First-principles data

With r²SCAN+rVV10, we obtain for a surface Ru atom (bonded to O and 9 Ru, and to S of the adsorbate; 1.1 Å below the adsorbate-free surface's top heavy atom; one of 2 alike) beside intact adsorbed SO2 on Ru(0001)-(2×2) with 0.25 ML of O in hcp sites (adsorbed at an areal density of 0.99/nm²) a ruthenium–oxygen bond length of 2.05 Å, a lower end of the Ru–Ru bond-length range of 2.61 Å, a longest Ru-Ru bond distance of 2.85 Å and a Ru(surface)-S(adsorbate) bond distance of 2.28 Å.